{"compound": "a single Ir adatom on Ru(0001), with a full layer of H in fcc hollows", "method": "rev-vdW-DF2", "remark": "the same calculation in r2SCAN+rVV10 missed its lab check on metal adatoms; the adatom is metastable, as it's lower once it enters or rearranges the surface", "adsorption energy from the free atom (negative if bound) [eV]": -4.957}
{"compound": "Ag adatom on Cu(111)", "method": "r²SCAN+rVV10", "remark": "this method missed its lab check on metal adatoms", "adsorption energy from the free atom (negative if bound) [eV]": -2.726}
{"compound": "a single Ru adatom on Mo(110) with Bi in a quarter of its top layer", "method": "PBEsol", "remark": "the same calculation in r2SCAN+rVV10 missed its lab check on metal adatoms; the adatom is metastable, as it's lower once it enters or rearranges the surface; the adatom is partly embedded, or the surface buckles under it; the added element's arrangement is assumed", "adsorption energy from the free atom (negative if bound) [eV]": -6.105}
{"compound": "Ag adatom on W(110)", "method": "r²SCAN+rVV10", "remark": "this method missed its lab check on metal adatoms", "adsorption energy from the free atom (negative if bound) [eV]": -3.171}